Relaxed structures from a DFT study of As on N's site at the perfect basal screw dislocation in GaN (P63mc)

They can include metastable forms and reference structures, such as a clean host or a free molecule. Learned potentials proposed many of the starting structures, and made any amorphous part.

The defect in the dipole's cell (AsGa288N287, charge +2), relaxed in r2SCAN:
576
Lattice="16.6421 -15.5336 1.5917 16.5744 15.5336 -1.592 0 0 12.7345" pbc="T T T"
N 23.269 7.455 -0.686
Ga 10.37 8.052 -0.638
N 12.212 7.439 -0.476
Ga 21.43 8.106 -0.52
N 21.435 10.053 -0.492
Ga 12.217 10.636 -0.483
N 21.424 4.9 -0.426
Ga 12.223 5.487 -0.422
N 17.741 7.459 -0.412
Ga 15.899 8.088 -0.401
N 15.898 10.04 -0.395
Ga 17.737 10.682 -0.392
Ga 21.374 2.97 -0.302
N 15.91 4.861 -0.324
Ga 17.739 5.511 -0.339
N 17.724 12.633 -0.309
Ga 15.887 13.26 -0.278
N 12.207 2.261 -0.196
N 17.733 2.272 -0.167
Ga 15.893 2.913 -0.165
N 15.935 -0.32 0.114
N 21.454 -0.32 0.111
Ga 17.756 0.326 0.072
Ga 12.242 0.317 0.169
N 3.853 2.276 0.218
Ga 29.721 2.9 0.247
N 17.772 -2.905 0.298
Ga 15.929 -2.27 0.282
N 12.246 -2.914 0.382
Ga 21.469 -2.288 0.375
N 10.432 -0.319 0.372
N 26.009 2.261 0.357
Ga 10.413 -2.261 0.53
Ga 23.296 -4.898 0.614
N 23.299 -2.931 0.578
Ga 7.607 2.9 0.559
N 7.61 4.851 0.608
N 10.403 -5.49 0.658
Ga 26.046 5.504 0.656
N 27.016 -5.525 0.923
Ga 6.698 -4.832 0.941
N 9.432 7.436 0.948
Ga 24.201 8.108 0.883
N 6.687 -2.882 0.969
Ga 26.996 -2.409 1.015
N 26.789 -0.471 1.05
Ga 24.224 2.909 0.971
N 24.209 4.851 0.976
Ga 9.443 5.478 0.961
N 20.501 7.472 1.087
Ga 13.139 8.071 1.125
N 13.138 10.024 1.118
Ga 20.502 10.689 1.115
N 28.842 -2.938 1.22
Ga 4.851 -2.263 1.183
N 9.391 2.249 1.237
N 13.153 4.853 1.192
Ga 20.493 5.532 1.171
N 14.98 7.448 1.19
Ga 18.659 8.102 1.173
N 18.663 10.049 1.19
Ga 14.976 10.668 1.2
Ga 6.641 0.354 1.325
N 20.486 2.281 1.337
N 18.668 4.872 1.259
Ga 14.985 5.497 1.256
N 14.96 12.623 1.297
Ga 18.655 13.27 1.289
N 4.834 -0.315 1.403
N 14.976 2.267 1.442
Ga 13.138 2.906 1.386
Ga 18.643 2.926 1.401
N 32.507 -0.323 1.495
Ga 1.131 0.327 1.503
Ga 28.719 0.302 1.495
N 18.703 -0.317 1.686
As 24.945 -0.235 1.749
Ga 15.002 0.32 1.689
Ga 20.512 0.348 1.654
N 14.974 -13.271 1.759
Ga 18.673 -12.615 1.771
N 13.181 -0.322 1.775
N 28.746 2.233 1.832
Ga 4.79 2.924 1.847
N 18.688 -10.665 1.923
Ga 15.004 -10.035 1.943
N 15.01 -2.909 1.891
Ga 13.17 -2.269 1.946
Ga 18.692 -2.272 1.878
N 13.161 -10.688 2.022
Ga 20.527 -10.03 2.001
N 15 -8.086 1.999
Ga 18.687 -7.445 2.005
N 18.695 -5.492 1.986
Ga 15.006 -4.858 1.987
Ga 20.532 -4.87 2.048
N 20.538 -2.905 1.971
Ga 9.444 0.321 1.955
N 6.587 2.246 2.027
Ga 26.937 2.886 2.014
N 20.526 -8.079 2.087
Ga 13.164 -7.442 2.074
N 13.169 -5.496 2.077
N 9.46 -8.085 2.248
N 24.245 -5.503 2.25
N 9.461 -2.896 2.163
Ga 24.285 -2.497 2.223
N 26.969 4.836 2.214
Ga 6.659 5.48 2.189
Ga 24.234 -7.473 2.288
Ga 9.471 -4.842 2.261
N 7.633 -5.479 2.51
Ga 26.112 -4.946 2.533
Ga 7.639 -2.246 2.55
N 23.267 7.467 2.493
N 26.133 -3.003 2.64
N 10.39 4.847 2.593
Ga 23.262 5.529 2.566
Ga 10.374 8.048 2.564
N 12.216 7.435 2.71
Ga 21.428 8.112 2.664
N 21.434 10.057 2.691
Ga 12.221 10.645 2.712
N 3.917 -2.895 2.773
Ga 29.766 -2.29 2.846
N 7.688 -0.305 2.763
N 23.216 2.242 2.753
Ga 10.378 2.902 2.826
N 21.432 4.883 2.759
Ga 12.225 5.485 2.762
Ga 17.741 5.509 2.847
N 17.743 7.457 2.772
Ga 15.901 8.087 2.783
N 15.902 10.038 2.786
Ga 17.74 10.682 2.791
Ga 21.384 2.95 2.894
N 15.911 4.86 2.86
N 17.73 12.632 2.872
Ga 15.895 13.263 2.902
N 29.71 -0.332 3.041
Ga 3.895 0.341 3.041
N 12.207 2.261 2.988
N 17.736 2.271 3.016
Ga 15.895 2.912 3.018
N 2.067 -0.315 3.063
Ga 31.575 0.317 3.092
N 17.739 -13.262 3.339
N 15.938 -0.32 3.296
N 21.451 -0.341 3.301
Ga 17.759 0.326 3.253
Ga 15.911 -12.622 3.36
Ga 12.242 0.317 3.352
N 3.852 2.276 3.398
Ga 29.72 2.917 3.424
N 15.925 -10.675 3.52
Ga 17.765 -10.029 3.519
N 17.772 -2.906 3.478
Ga 15.929 -2.27 3.464
N 21.457 -10.658 3.594
Ga 12.234 -10.033 3.63
N 17.764 -8.078 3.591
Ga 15.925 -7.445 3.588
N 15.931 -5.495 3.581
Ga 17.767 -4.86 3.567
N 12.245 -2.913 3.565
Ga 21.462 -2.306 3.563
N 10.431 -0.319 3.555
Ga 23.089 0.495 3.61
N 12.229 -8.086 3.671
Ga 21.456 -7.46 3.692
N 21.461 -5.5 3.661
Ga 12.241 -4.856 3.672
Ga 10.412 -2.261 3.713
N 25.99 2.416 3.744
Ga 7.606 2.9 3.742
Ga 10.395 -7.433 3.823
N 10.401 -5.488 3.84
Ga 23.301 -4.909 3.833
N 23.295 -2.937 3.799
Ga 25.79 0.535 3.782
N 7.61 4.85 3.791
Ga 26.05 5.52 3.841
N 23.298 -8.093 3.863
N 27.028 -5.534 4.145
Ga 6.699 -4.833 4.124
Ga 9.443 5.474 4.147
N 9.43 7.428 4.136
Ga 24.199 8.108 4.07
N 6.687 -2.883 4.151
Ga 24.179 3.024 4.239
N 24.197 4.925 4.164
Ga 27.048 -2.302 4.285
N 20.505 7.468 4.27
Ga 13.143 8.071 4.309
N 13.149 10.023 4.302
Ga 20.502 10.692 4.3
N 28.864 -2.93 4.423
Ga 4.851 -2.263 4.365
N 9.391 2.249 4.42
N 13.152 4.853 4.377
N 18.672 4.868 4.443
Ga 14.986 5.496 4.439
Ga 20.499 5.526 4.358
N 14.983 7.446 4.374
Ga 18.662 8.1 4.357
N 18.665 10.047 4.373
Ga 14.986 10.666 4.384
Ga 6.641 0.354 4.507
N 20.486 2.264 4.53
N 14.987 12.618 4.483
Ga 18.657 13.271 4.472
N 4.833 -0.314 4.583
N 14.975 2.267 4.624
Ga 13.138 2.906 4.571
Ga 18.646 2.922 4.588
N 27.122 -0.348 4.723
N 32.52 -0.318 4.659
Ga 1.142 0.329 4.677
Ga 28.912 0.339 4.706
N 14.969 -13.269 4.935
Ga 18.672 -12.613 4.948
N 18.689 -0.325 4.874
Ga 15.002 0.32 4.871
Ga 20.485 0.33 4.888
N 13.181 -0.322 4.958
N 24.298 -0.266 5.035
N 28.812 2.281 5.032
Ga 4.79 2.924 5.028
N 18.688 -10.663 5.103
Ga 15.004 -10.03 5.12
N 15.01 -2.909 5.073
Ga 13.17 -2.269 5.129
Ga 18.686 -2.28 5.063
Ga 9.443 0.321 5.138
N 13.16 -10.674 5.197
Ga 20.527 -10.027 5.184
N 14.999 -8.082 5.181
Ga 18.687 -7.444 5.188
N 18.694 -5.49 5.169
Ga 15.006 -4.857 5.169
Ga 20.531 -4.866 5.237
N 20.533 -2.903 5.158
N 6.586 2.245 5.209
N 20.527 -8.076 5.272
Ga 13.164 -7.438 5.251
N 13.168 -5.494 5.257
N 9.461 -2.896 5.347
Ga 27.024 3.005 5.269
N 9.463 -8.072 5.432
N 24.247 -5.509 5.441
Ga 9.47 -4.842 5.445
Ga 24.262 -2.279 5.368
N 26.992 4.915 5.419
Ga 6.658 5.479 5.372
Ga 24.237 -7.472 5.478
N 7.631 -5.478 5.694
Ga 26.082 -4.883 5.707
Ga 7.638 -2.246 5.733
N 23.266 7.476 5.688
Ga 10.369 8.067 5.738
N 26.066 -2.911 5.814
N 10.39 4.845 5.777
Ga 23.258 5.541 5.776
Ga 21.425 8.114 5.85
N 7.686 -0.305 5.947
N 23.217 2.261 5.899
N 21.432 4.882 5.946
Ga 12.222 5.489 5.945
N 12.21 7.442 5.892
N 21.432 10.059 5.875
Ga 12.225 10.645 5.889
N 3.919 -2.894 5.957
Ga 29.803 -2.281 6.04
Ga 10.378 2.901 6.01
N 15.911 4.86 6.043
Ga 17.742 5.508 6.03
N 17.744 7.456 5.955
Ga 15.903 8.085 5.967
N 15.907 10.035 5.973
Ga 17.744 10.68 5.976
Ga 21.398 2.94 6.091
N 17.741 12.63 6.059
Ga 15.908 13.261 6.093
N 2.071 -0.313 6.244
Ga 3.898 0.341 6.223
N 12.207 2.26 6.171
N 17.733 2.27 6.199
Ga 15.893 2.912 6.202
N 29.83 -0.328 6.255
Ga 31.648 0.324 6.293
Ga 17.751 0.325 6.444
Ga 26.241 0.38 6.367
N 17.745 -13.26 6.518
Ga 15.919 -12.617 6.536
N 15.932 -0.321 6.48
N 21.49 -0.314 6.496
Ga 12.241 0.317 6.535
Ga 15.926 -2.27 6.649
Ga 23.296 0.371 6.575
N 3.854 2.276 6.58
Ga 29.769 2.929 6.619
N 15.926 -10.669 6.698
Ga 17.766 -10.027 6.7
N 12.246 -2.913 6.748
N 17.768 -2.907 6.664
Ga 21.462 -2.277 6.746
N 10.431 -0.319 6.738
N 21.457 -10.659 6.776
Ga 12.263 -10.003 6.819
N 17.764 -8.077 6.774
Ga 15.925 -7.442 6.77
N 15.929 -5.493 6.763
N 21.47 -5.49 6.843
Ga 17.766 -4.859 6.752
N 26.03 2.266 6.831
N 12.24 -8.065 6.856
Ga 21.461 -7.451 6.875
Ga 12.243 -4.857 6.855
N 23.304 -2.883 6.945
Ga 10.413 -2.261 6.896
Ga 7.606 2.898 6.925
N 23.296 -8.097 7.045
Ga 10.398 -7.43 7.009
N 10.402 -5.485 7.025
Ga 23.306 -4.86 6.999
N 7.61 4.848 6.973
Ga 26.049 5.535 7.04
N 27.02 -5.507 7.306
Ga 6.698 -4.831 7.308
N 6.687 -2.881 7.336
N 24.219 4.871 7.342
Ga 9.441 5.478 7.326
N 9.427 7.434 7.311
Ga 24.199 8.12 7.258
Ga 24.21 2.936 7.398
Ga 27.054 -2.314 7.46
Ga 20.496 5.525 7.54
N 20.503 7.468 7.454
Ga 13.141 8.072 7.491
Ga 18.661 8.1 7.541
N 13.147 10.022 7.485
Ga 20.503 10.692 7.485
N 28.875 -2.938 7.595
Ga 4.85 -2.262 7.55
N 9.39 2.247 7.604
N 13.151 4.854 7.558
N 18.668 4.87 7.627
Ga 14.984 5.497 7.622
N 14.982 7.447 7.558
N 18.665 10.047 7.56
Ga 14.985 10.664 7.567
Ga 6.639 0.354 7.693
N 20.477 2.274 7.709
N 14.985 12.615 7.666
Ga 18.658 13.27 7.662
N 27.158 -0.378 7.786
N 4.83 -0.313 7.77
N 14.973 2.267 7.807
Ga 13.136 2.907 7.753
Ga 18.644 2.923 7.771
N 32.556 -0.323 7.865
Ga 1.164 0.33 7.871
Ga 28.947 0.32 7.88
Ga 20.51 0.337 8.039
N 15.012 -13.262 8.126
Ga 18.676 -12.612 8.13
N 13.178 -0.322 8.142
N 18.696 -0.319 8.051
Ga 14.998 0.32 8.056
Ga 18.688 -2.273 8.245
N 24.361 -0.305 8.233
N 28.83 2.266 8.201
Ga 4.788 2.923 8.212
N 18.689 -10.662 8.285
Ga 15.019 -10.023 8.308
N 15.009 -2.908 8.258
N 20.531 -2.904 8.335
Ga 13.17 -2.269 8.313
Ga 9.443 0.321 8.322
N 13.178 -10.664 8.385
Ga 20.528 -10.026 8.365
N 15.005 -8.077 8.366
Ga 13.169 -7.433 8.44
Ga 18.689 -7.443 8.37
N 13.17 -5.49 8.444
N 18.694 -5.491 8.351
Ga 15.007 -4.856 8.354
Ga 20.532 -4.863 8.416
N 6.586 2.246 8.393
Ga 27.017 2.933 8.416
N 20.528 -8.074 8.452
N 9.462 -2.893 8.531
Ga 24.26 -2.275 8.546
N 9.46 -8.062 8.622
N 24.24 -5.501 8.611
Ga 9.472 -4.838 8.629
N 26.993 4.865 8.585
Ga 6.657 5.477 8.553
Ga 24.232 -7.465 8.655
N 7.632 -5.47 8.88
Ga 26.078 -4.885 8.882
Ga 7.638 -2.246 8.917
Ga 23.266 5.521 8.943
N 23.267 7.463 8.865
Ga 10.369 8.058 8.915
N 26.064 -2.927 8.979
N 10.389 4.845 8.957
Ga 21.428 8.11 9.031
N 3.919 -2.894 9.143
N 7.686 -0.305 9.131
N 23.212 2.257 9.061
N 21.432 4.883 9.127
Ga 12.222 5.487 9.128
N 12.21 7.439 9.074
N 17.742 7.458 9.139
N 21.435 10.056 9.059
Ga 12.215 10.644 9.068
Ga 29.799 -2.29 9.221
Ga 10.377 2.901 9.193
N 15.908 4.861 9.227
Ga 17.738 5.51 9.212
Ga 15.901 8.087 9.151
N 15.903 10.037 9.159
Ga 17.74 10.682 9.16
N 17.731 12.632 9.245
Ga 26.079 0.316 9.256
Ga 21.399 2.94 9.26
Ga 15.895 13.262 9.279
N 2.071 -0.314 9.446
N 29.838 -0.34 9.44
Ga 3.898 0.341 9.415
N 12.207 2.261 9.355
N 17.728 2.271 9.381
Ga 15.891 2.913 9.384
Ga 31.649 0.323 9.48
Ga 17.752 0.325 9.618
Ga 23.252 0.354 9.645
N 17.761 -13.258 9.707
Ga 15.939 -12.613 9.729
N 15.932 -0.32 9.662
N 21.456 -0.32 9.668
Ga 12.241 0.317 9.72
N 17.771 -2.906 9.847
Ga 15.928 -2.27 9.832
N 3.856 2.276 9.769
Ga 29.768 2.924 9.796
N 15.935 -10.666 9.886
Ga 17.773 -10.025 9.886
N 15.931 -5.492 9.948
Ga 17.768 -4.858 9.934
N 12.246 -2.911 9.933
Ga 21.457 -2.281 9.923
N 10.431 -0.319 9.923
N 21.455 -10.66 9.959
Ga 12.259 -10.016 10
N 12.237 -8.073 10.04
N 17.768 -8.076 9.958
Ga 15.93 -7.44 9.956
N 21.463 -5.495 10.025
Ga 12.244 -4.853 10.041
N 26.006 2.234 9.973
Ga 21.458 -7.454 10.057
N 23.292 -2.901 10.121
Ga 10.413 -2.26 10.081
Ga 7.605 2.899 10.109
N 23.294 -8.101 10.223
Ga 10.401 -7.423 10.194
N 10.404 -5.481 10.209
Ga 23.299 -4.868 10.174
N 7.608 4.849 10.157
Ga 26.05 5.528 10.204
Ga 24.199 8.109 10.437
N 27.018 -5.522 10.478
Ga 6.698 -4.829 10.494
N 6.687 -2.88 10.521
Ga 24.217 2.944 10.53
N 24.22 4.876 10.517
Ga 9.441 5.474 10.51
N 9.428 7.429 10.493
Ga 27.03 -2.308 10.606
N 20.501 7.472 10.635
Ga 4.851 -2.262 10.736
N 13.151 4.853 10.742
Ga 20.494 5.531 10.716
N 14.98 7.447 10.741
Ga 13.14 8.07 10.673
Ga 18.659 8.102 10.724
N 13.141 10.022 10.665
N 18.663 10.049 10.743
Ga 14.976 10.669 10.749
Ga 20.502 10.689 10.668
N 28.854 -2.938 10.772
N 27.087 -0.359 10.752
N 9.391 2.249 10.787
N 18.666 4.873 10.808
Ga 14.984 5.497 10.806
N 14.96 12.624 10.849
Ga 18.655 13.269 10.844
Ga 6.641 0.354 10.878
N 20.471 2.278 10.887
Ga 13.137 2.906 10.937
Ga 18.637 2.926 10.949
N 4.833 -0.314 10.957
Ga 28.873 0.316 11.007
N 14.974 2.267 10.992
N 32.521 -0.322 11.071
Ga 1.141 0.328 11.067
N 18.685 -0.321 11.235
Ga 15.002 0.32 11.24
Ga 20.486 0.341 11.2
N 15.013 -13.263 11.307
Ga 18.677 -12.614 11.323
N 13.18 -0.321 11.326
N 24.3 -0.309 11.332
N 15.011 -2.909 11.442
Ga 18.689 -2.275 11.429
N 28.81 2.261 11.365
Ga 4.79 2.923 11.399
N 18.689 -10.663 11.474
Ga 15.019 -10.026 11.492
N 15.006 -8.079 11.549
N 18.694 -5.491 11.536
Ga 15.008 -4.857 11.539
N 20.534 -2.904 11.523
Ga 13.171 -2.269 11.497
Ga 9.444 0.322 11.506
Ga 27.009 2.959 11.543
N 13.179 -10.668 11.568
Ga 20.528 -10.028 11.55
N 20.528 -8.078 11.636
Ga 13.169 -7.438 11.623
Ga 18.689 -7.444 11.556
N 13.17 -5.493 11.627
Ga 20.531 -4.865 11.598
N 6.587 2.246 11.579
N 9.462 -2.896 11.715
Ga 24.239 -2.283 11.716
Ga 6.658 5.477 11.74
N 9.463 -8.068 11.797
Ga 24.229 -7.48 11.833
N 24.232 -5.523 11.786
Ga 9.471 -4.841 11.814
N 26.992 4.88 11.754
Ga 26.067 -4.912 12.046
N 7.632 -5.478 12.062
N 26.04 -2.962 12.12
Ga 7.639 -2.245 12.102
N 10.389 4.847 12.143
Ga 23.268 5.51 12.123
Ga 26.038 0.39 12.165
N 23.194 2.325 12.209
N 3.917 -2.896 12.327
N 7.688 -0.304 12.315
Ga 29.766 -2.287 12.397
Ga 10.378 2.902 12.377
N 2.069 -0.316 12.627
N 29.698 -0.332 12.635
Ga 3.895 0.341 12.598
Ga 23.173 0.454 12.64
Ga 31.565 0.315 12.672
N 17.749 -13.26 12.895
Ga 15.922 -12.621 12.92
N 15.928 -10.673 13.075
N 21.456 -10.659 13.145
Ga 17.768 -10.029 13.072
N 17.765 -8.078 13.142
Ga 15.926 -7.444 13.141
N 15.931 -5.494 13.133
Ga 17.768 -4.859 13.119
Ga 12.258 -10.019 13.182
N 12.238 -8.077 13.223
Ga 21.455 -7.461 13.241
N 21.458 -5.505 13.209
Ga 12.243 -4.858 13.224
N 23.296 -8.098 13.412
Ga 10.399 -7.436 13.378
